## 2H-aluminum nitride, Zr–Zn defect pair (Zr_Al–Zn_Al), charge -1, spin 1/2, about Cs symmetry, nucleus: Al with 4 N at 1.87 to 1.88 Å, 2.95 Å from the atom with the most spin, mean of 2 alike
hybrid DFT (HSE06) results
²⁷Al nuclear quadrupole coupling constant (NQCC): 2.60 MHz
asymmetry parameter η: 0.71
atomic spin population (Voronoi partitioning): 0.018 electrons
PAW-sphere s spin population of the atom: 0.001 electrons
p-orbital spin population in the atom's PAW sphere: 0.001 electrons
atomic d spin population ρ_d (PAW sphere): 0.005 electrons

## alpha-aluminum oxide, O–Ga defect pair (O_i–Ga_Al), charge -1, spin 1/2, about C1 symmetry, nucleus: Al with 6 O at 1.84 to 2.04 Å, 2.73 Å from the atom with the most spin
r²SCAN on HSE06 geometries results
remark: this charge is never the stable one
²⁷Al nuclear quadrupole coupling constant (NQCC): -7.21 MHz
atomic spin population (Voronoi partitioning): -0.005 electrons